{"compound": "NbW2C3", "space_group": "P-6m2", "system": "S substituting for C (next to 6 W), 1 in 12", "method": "PBEsol", "near-Fermi-level density of states (DOS, window half-width ≈ 0.4 eV) [states/eV per atom]": 0.317}
{"compound": "Al₉CuMo₂", "space_group": "No. 149", "system": "neutral copper-on-molybdenum antisite defect (Cu_{Mo}) (next to 9 Al and 3 Cu), supercell of 36 atoms", "method": "PBEsol", "near-Fermi-level density of states (DOS, window half-width ≈ 0.4 eV) [states/eV per atom]": 0.345}
{"compound": "Ti₆N₅", "space_group": "No. 12", "method": "HISS", "near-Fermi-level density of states (DOS, window half-width ≈ 0.4 eV) [states/eV per atom]": 0.331}
{"compound": "Al₂Ga₆N₇P", "space_group": "No. 156", "method": "HSE06", "near-Fermi-level density of states (DOS, window half-width ≈ 0.4 eV) [states/eV per atom]": 0.032}
{"compound": "CuMoTi", "space_group": "No. 129", "system": "neutral copper-on-titanium antisite defect (Cu_{Ti}), supercell of 24 atoms", "method": "PBEsol", "near-Fermi-level density of states (DOS, window half-width ≈ 0.4 eV) [states/eV per atom]": 0.628}
{"compound": "InNb₁₅", "space_group": "No. 221", "system": "neutral indium-on-niobium antisite defect (In_{Nb}) (site 2 of 4), supercell of 32 atoms", "method": "optB88-vdW", "near-Fermi-level density of states (DOS, window half-width ≈ 0.4 eV) [states/eV per atom]": 1.047}
{"compound": "Pt₂Cr", "space_group": "No. 69", "system": "neutral interstitial boron (Bᵢ), supercell of 36 atoms", "method": "r2SCAN+rVV10", "near-Fermi-level density of states (DOS, window half-width ≈ 0.4 eV) [states/eV per atom]": 0.666, "total spin magnetic moment of the cell [μ_B]": 0.099, "maximum local spin moment [μ_B]": 2.939}
{"compound": "Nb3Mn2Ru", "space_group": "P4/mmm", "method": "HSE12", "near-Fermi-level density of states (DOS, window half-width ≈ 0.4 eV) [states/eV per atom]": 0.340}
{"compound": "Sc₂GeTe", "space_group": "No. 194", "system": "germanium-site phosphorus (P_{Ge}), 1 in every 8 substituted", "method": "BEEF-vdW", "near-Fermi-level density of states (DOS, window half-width ≈ 0.4 eV) [states/eV per atom]": 0.313}
{"compound": "Cr4AlTe8", "space_group": "F-43m", "system": "neutral Cr vacancy, 26-atom cell", "method": "SCAN+rVV10", "near-Fermi-level density of states (DOS, window half-width ≈ 0.4 eV) [states/eV per atom]": 0.363, "DOS spin polarization near E_F [%]": 20.25, "total spin magnetic moment of the cell [μ_B]": 17.18, "maximum local spin moment [μ_B]": 3.295}
{"compound": "Zr8Ni15PdSb8", "space_group": "P3m1", "method": "r2SCAN+rVV10", "near-Fermi-level density of states (DOS, window half-width ≈ 0.4 eV) [states/eV per atom]": 0.586}
{"compound": "GaPd₄La₂As₃", "space_group": "No. 21", "system": "palladium-site gold (Au_{Pd}) (site 3 of 3), 1 in every 12 substituted", "method": "r²SCAN", "near-Fermi-level density of states (DOS, window half-width ≈ 0.4 eV) [states/eV per atom]": 0.429}
{"compound": "LiZr3", "space_group": "I4/mmm", "system": "W substituting for Li, 1 in 8", "method": "r2SCAN+SOC", "near-Fermi-level density of states (DOS, window half-width ≈ 0.4 eV) [states/eV per atom]": 1.055}
{"compound": "A15 Nb₃Ge", "space_group": "No. 223", "system": "niobium-site lithium (Li_{Nb}), 1 in every 24 substituted", "method": "HSE06", "near-Fermi-level density of states (DOS, window half-width ≈ 0.4 eV) [states/eV per atom]": 0.698}
{"compound": "Fe3C-type Pt₃Si", "system": "silicon-site gallium (Ga_{Si}), 1 in every 8 substituted", "method": "HSE06", "near-Fermi-level density of states (DOS, window half-width ≈ 0.4 eV) [states/eV per atom]": 0.215}
{"compound": "ZrCo5", "space_group": "F-43m", "system": "neutral Co-on-Zr antisite, 24-atom cell", "method": "LDA", "near-Fermi-level density of states (DOS, window half-width ≈ 0.4 eV) [states/eV per atom]": 1.422, "DOS spin polarization near E_F [%]": -64.98, "total spin magnetic moment of the cell [μ_B]": 30.54, "maximum local spin moment [μ_B]": 1.784}